First-principles data

crystal, space group, method, mean Ag-site bond distance (CN = 20) [Å]
AgCu3Se2, "C2/m, monoclinic", r²SCAN, 3.532